Calculated properties

- GeO (Fm-3m): DFT (PBEsol) Voigt–Reuss–Hill shear modulus 33.95 GPa, Hill Young's modulus E_H 93.45 GPa, ν_H 0.377, longitudinal sound velocity v_l (polycrystalline) 5.495 km s⁻¹, shear sound speed (polycrystalline) 2.446 km s⁻¹, Debye temperature derived from elastic moduli 349.7 K
- Te (C2/m): DFT (PBEsol) (remark: doubtful: the k-mesh, or the interpolation on it, may be too coarse) N(E) within ~0.2 eV of E_F 0.297 states/eV per atom